compound	space group	case	theory	remark	result
amorphous Ga-Zn oxide (Ga:Zn = 2:1)	-	O atom (neighbours Ga at 1.87 Å (which has 4 O), Ga at 1.89 Å (4 O), Ga at 1.92 Å (5 O)), defect-free, quenched sample 6, 1 eV broadening, energy scale calibrated to ZnO's measured peak	LAK with a full core hole on r2SCAN geometries	not checked against measurements; a learned potential made the glass	O K-edge absorption cross section at the 1st of 2 peaks 1.22 Mb; σ_peak (O K-edge, 2nd of 2 peaks) 0.73 Mb
a-In–Ga–Zn–O with cation ratio In:Ga:Zn = 1:2:1	-	20 O atoms (those within 4 Å of the defect) at an O vacancy with one H 2.4 Å away (charge -1; as H on metal; the missing O was bonded to 3 Ga; the metals nearest to the vacant site are Ga at 1.4 Å, Zn at 2.0 Å, Ga at 2.3 Å, Zn at 3.0 Å and Ga at 3.2 Å)	r2SCAN	not checked against measurements; a learned potential made the glass; metals trap two of the electrons, and in HSE06 such forms are almost never as stable as charge +1; without the cell's charged background, about 0.2 eV higher per unit of positive charge	mean O 1s binding energy shift in the initial-state approximation, relative to the same atoms without the defect 0.02 eV
an adatom of Cl on free-standing monolayer BiOCl	-	-	HSE06	the defect holds the carrier little better than the perfect sheet does; the carrier is lower when delocalised; such values missed their lab check	double acceptor level (2−/−) above Ev 4.23 eV; double acceptor level (2−/−) below Ec -0.46 eV; charge-state transition energy E(-1/-2) on the absolute vacuum scale -3.95 eV
the reaction Ir(hfac)* + H* → Ir* + Hhfac* on Ir(100)	-	Hhfac: hexafluoroacetylacetone (enol), hfac: hexafluoroacetylacetonate	RPBE//rev-vdW-DF2	only an estimate, as no saddle converged	activation barrier with respect to the separately adsorbed reactants 0.84 eV
uncovered (111) face of aluminum	-	Cl atom (bonded to Mo) of intact adsorbed MoCl5, adsorption density 0.91 nm⁻²	RPBE ΔSCF on r2SCAN+rVV10 geometries	not checked against measurements; may be in another magnetic state; a charge-transfer final state, so the main line may lie higher	BE(Cl 2p3/2) + Φ(adsorbate-free surface) − BE(Cl 2p3/2, Cl bonded to H in HCl gas) -6.75 eV
HF2⁻ attack on a TiF3-OTi(OH)3 cluster representing TiO2 with Ti–O bond rupture in aqueous medium	-	3 further explicit waters, etchant at 1 mol/L, a second alternative to the lowest path found, a path on which the metal first binds the new group	PBE0-D3(BJ)/SMD//B3LYP-D4	this method missed its lab check; the metal has fewer neighbors than in many solids, so may react far more easily than its film; the metal may hold too few waters; ωB97M-V's barriers on metals are below measured ones; forms with a further bridge, which can be much lower, were left out	Gibbs free energy barrier at 25 °C (largest rise from the reactants or any preceding minimum) 70.7 kJ/mol
unsupported 8-cation-layer HfO2 (-101) slab cleaved from the monoclinic P21/c phase	-	3 NH3(ads) per side per cell, cell area 35 Å²	r2SCAN+rVV10	not checked against measurements; some molecules are loosely bound and turn easily; sensitive to the arrangement of H	unsigned vacuum potential jump ΔV_vac between opposite faces 0.01 eV; ionisation energy minus that of the adsorbate-free film (taken from the bulk valence band edge, mean of both sides) -2.32 eV
a-In–Ga–Zn–O with cation ratio In:Ga:Zn = 2:1:3	-	O atom (bonded to 2 In and 2 Zn; 3.47 Å from the defect) at an O vacancy holding one H (charge +1; as H on metal; the missing O was bonded to 2 In, 1 Ga and 1 Zn; nearest metals Ga at 1.7 Å, In at 2.2 Å, In at 2.5 Å, Zn at 2.5 Å and Ga at 3.2 Å)	r2SCAN	such values missed their lab check; a learned potential made the glass	¹⁷O QCC (C_Q) -2.45 MHz; asymmetry parameter η of the electric field gradient tensor 0.46
HfO2/SiO2 (IL)/Si(001)	-	O atom (bonded to 2 Si at 1.61 to 1.65 Å with an angle of 135°; 2.6 Å from the defect's centre; 0.6 Å into the Si from the Si/SiO2 interface at the channel's upper face) at interstitial O (charge 0; 1.4 Å into the amorphous SiO2 from the Si/SiO2 interface at the channel's upper face) in a stack	HSE06 ΔSCF	atoms' shifts narrowly missed their lab check; one small model of the interface; atoms move off their sites; includes this model's interface dipole	ΔBE of O 1s (reference: mean line inside the a-SiO2 on top of the channel, defect absent) -1.06 eV
β-Ga2O3	C2/m	Cd on Ga's site, charge +1, spin 1, on the Ga site with 6 O at a mean 2.00 Å, about Cs symmetry, nucleus: O with 3 Ga at 1.89 to 2.13 Å and 1 Cd at 2.13 Å, 2.99 Å from the atom with the most spin	DD-PBE0 on HSE06 geometries	-	¹⁷O isotropic hyperfine coupling constant -16.4 MHz; ¹⁷O anisotropic hfi parameter (A∥ − a)/2 -21.9 MHz; atomic spin population (Voronoi partitioning) 0.262 electrons
a-In–Ga–Zn–O with cation ratio In:Ga:Zn = 2:3:1	-	O atom (neighbours Ga at 1.83 Å (which has 4 O), In at 2.07 Å (6 O), In at 2.19 Å (5 O)), no defects, quench #6, broadening = 1 eV, energy calibrated to expt. ZnO peak	r2SCAN with half a core hole	not checked against measurements; a learned potential made the glass	O K-edge absorption cross section at the 1st of 4 peaks 1.13 Mb; σ_peak (O K-edge, 2nd of 4 peaks) 0.82 Mb; O K-edge XANES peak cross-section (peak 3 of 4) 0.69 Mb; cross section at the 4th of 4 maxima in the O K-edge XANES 0.58 Mb
an O vacancy near the interface of amorphous SiO2 on β-Ga2O3(010)	-	0.8 Å into the β-Ga2O3 from interface 1, at a site bonded to 2 Ga + 1 Si, Fermi level at the VBM of β-Ga2O3, against O2 molecules	r2SCAN	one site in one model; not checked against measurements	formation energy (q = +1) 3.36 eV; formation energy (q = 0) 5.28 eV
Mo(110) with 0.5 ML O in threefold hollows, (2×1)	-	band of the antisymmetric Mo-O stretch of O bonded to three Mo and Si (the lower in wavenumber of 2 such; one mode per cell) at the reacting site after the step SiMe3(NMe2) → SiMe3* + NMe2*, cell covering 1.1 square nanometres	r2SCAN+rVV10	the product may have lower forms	⟨d⟩ of the stretching bonds 2.244 Å; Cartesian interatomic force constant along the bond 3.3 eV/Å²; relative contribution of the named vibration to the band 67 %
a-In–Ga–Zn–O with cation ratio In:Ga:Zn = 4:2:3	-	O atom (neighbours Zn at 1.95 Å (which has 4 O), Ga at 1.97 Å (5 O), In at 2.07 Å (5 O)), no defects, quench #6, broadening = 1 eV, energy calibrated to expt. ZnO peak	r2SCAN with half a core hole	not checked against measurements; a learned potential made the glass	O K-edge absorption cross section at the 1st of 3 peaks 0.96 Mb; σ_peak (O K-edge, 2nd of 3 peaks) 1.06 Mb; O K-edge XANES peak cross-section (peak 3 of 3) 0.42 Mb
an O vacancy near the interface of amorphous Al2O3 on β-Ga2O3(-201)	-	1.1 Å into the β-Ga2O3 from interface 1, at a site bonded to 3 Ga	TASK	one site in one model; not converged with the cell's size; the same calculation in HSE06 missed its lab check	charge transition level (CTL) +2/0 with the β-Ga2O3 VBM set to zero 1.57 eV
unmodified NiAl (110) surface	-	ordered monolayer of the thiol C6HF5S (R-SH → RS* + ½ H2, R = pentafluorophenyl), 3.46 molecules/nm², 2 per cell	rev-vdW-DF2	-	average number of bonds to the surface 2.5 per molecule; mean d(S_mol–Ni_surf) 2.29 Å; mean d(S_mol–Al_surf) 2.44 Å
amorphous In-Ga oxide (In:Ga = 2:1)	-	In atom (bonded to 4 O and 1 H; to 5 O without the defect; 1.95 Å from the defect) at an O vacancy holding two H (charge 0; as two H on metals; the missing O was bonded to 2 In and 2 Ga; nearest metals Ga at 2.0 Å, Ga at 2.0 Å, In at 2.6 Å, In at 2.6 Å and Ga at 3.5 Å)	r2SCAN	such values missed their lab check, which had only other elements; a learned potential made the glass	nuclear quadrupole interaction constant C_Q(¹¹⁵In) -267 MHz; asymmetry parameter η of the electric field gradient tensor 0.76
CuZn	Pm-3m	(111) cleavage	r2SCAN	this method missed its lab check; may depend on the slab's thickness; leaves out plastic flow and lattice trapping	mode I critical stress intensity factor from the Griffith criterion, minimized over crack-front directions 0.59 MPa m^0.5; highest mode-I Griffith critical stress intensity KG among all crack-front directions 0.72 MPa m^0.5
carbon (C)	Fd-3m	Si(C)–Vac(C) pair, spin-polarized, total moment 1 μB at charge state -1 and 0 μB at charge state -2	r2SCAN	such values missed their lab check	Franck–Condon relaxation energy in charge state -1 after a vertical transition from charge state -2 0.04 eV; electron–phonon coupling strength (Huang–Rhys factor) in charge state -1, from the geometry of charge state -2 0.43; effective harmonic phonon energy of the q = -1 potential energy curve in the -1/-2 configuration coordinate diagram 93 meV; Franck–Condon relaxation energy in charge state -2 after a vertical transition from charge state -1 0.05 eV; electron–phonon coupling strength (Huang–Rhys factor) in charge state -2, from the geometry of charge state -1 0.50; effective harmonic phonon energy of the q = -2 potential energy curve in the -1/-2 configuration coordinate diagram 104 meV
a-In–Ga–Zn–O with cation ratio In:Ga:Zn = 1:1:2	-	O atom (neighbours Ga at 1.82 Å (which has 3 O), Zn at 1.96 Å (4 O), In at 2.02 Å (4 O); 2.8 Å from the defect) at an O vacancy with one H 2.2 Å away (charge 0; as H on metal; the missing O was bonded to 2 Ga and 1 Zn; the metals nearest to the vacant site are Ga at 1.9 Å, Zn at 2.5 Å, Ga at 2.7 Å, Zn at 3.1 Å and Zn at 3.2 Å)	r2SCAN	not checked against measurements; a learned potential made the glass; this form is never the stable one in HSE06	oxygen-17 isotropic hyperfine coupling (HFC) -44.1 MHz; principal value of A(¹⁷O) with the smallest magnitude -33.6 MHz; principal ¹⁷O HFCC (middle in magnitude) -34.3 MHz; ¹⁷O hyperfine principal value (largest in magnitude) -64.5 MHz
amorphous InGaZnO4 with 6.9 OH/nm²	-	band of the Ga-O stretch of O bonded to Ga, In and Zn (mixed with the Zn-O stretch of O bonded to two Ga and two Zn; one mode per cell) at the reacting site before the step O-H* + O-ZnEt* → (O)2Zn* + C2H6 (earlier: ZnEt2 binds at O-H and loses Et as C2H6), cell covering 1.2 square nanometres	rev-vdW-DF2	not checked against measurements; one small patch, and a learned potential made the glass; less sure, as it couples to atoms that were held	IR intensity per cell with the field normal to the surface 1.9 km/mol
a free-standing (-111) film of 6 cation layers cut from monoclinic (P21/c) ZrO2	-	bare, doped with 1 Al for Zr and 1 F for O per 44 Å² cell, dopants in the outermost cation layer	one-shot HSE06 on r2SCAN+rVV10 orbitals and geometries	not checked against measurements	dopant solution energy per Al atom, referenced to α-Al2O3 and HF consumed and monoclinic ZrO2 and H2O released -0.527 eV per Al
hydrogenated amorphous silicon, with 10% H (modelled as H12Si108)	-	one Xe atom	r2SCAN+rVV10	not checked against measurements; a learned potential made the glass	incorporation energy at the lowest-energy site (relative to the isolated gas species, negative if bound, median of 5 supercells) 0.41 eV; ΔE_sol with ZPE (most stable site, relative to the free gas, < 0 if bound, median of 5 cells) 0.43 eV
clean Ge(001)-2×1	-	reaction SiH4(g) → SiH3* + H* (dissociative adsorption; SiH3 goes to the Ge atom and H to the B atom) at the two atoms of one dimer (bare Ge and bare B), 2.56 nm² cell	rev-vdW-DF2//r2SCAN+rVV10	r2SCAN+rVV10 missed its lab check on barriers; a higher saddle may lie on the way; the saddle covers only a later part of the step; the saddle covers only part of the step	reverse barrier height Eb,rev 1.08 eV